{"formula": "gaseous SbF", "xc": "PBE0-D3(BJ)", "distance from the central Sb to the ligand F atom [Å]": 1.920, "q_IAO of the central Sb [e]": 0.58, "q_Bader(Sb), central atom [e]": 0.71}